DFT results

HSE06 hybrid DFT gives CaSiCl6 (space group R-3, rhombohedral) a ρ of 2.405 g cm⁻³, an average nearest-neighbor distance ⟨dNN⟩ of 2.286 angstrom, a lattice parameter a of 6.271 angstrom, a lattice parameter c of 17.08 angstrom and an average Cl-site bond length (first coordination sphere) of 2.213 angstrom.